formula, symmetry, system, theory, remark, result
α-quartz SiO2, P3221, "Mg on Si's site next to interstitial H, charge -1, C1 symmetry, local vibrational mode: the highest of 3, mainly a stretch of O-H", r2SCAN, -, "ν_harm 3481 cm⁻¹; harmonic vibrational frequency (72-site supercell, single k-point) 3613 cm⁻¹; harmonic frequency with the defect's H replaced by D 2534 cm⁻¹; harmonic LVM frequency with one ¹⁶O located 0.98 Å from the defect H replaced by ¹⁸O 3470 cm⁻¹"
clean Si(001)-(2×1) surface, -, "gain peak (mostly the symmetric B-H stretch of BH2 bonded to Ge) in the infrared difference spectrum (after less before, reacting groups only, field normal to the surface, 20 cm-1 line width) of the step BH3(g) → BH2* + H* (at neighbouring atoms of two dimers in one row (bare Si and bare Ge)), 2.4 nm² cell", r²SCAN+rVV10, the product may have lower forms, ν̃_harm 2576 cm⁻¹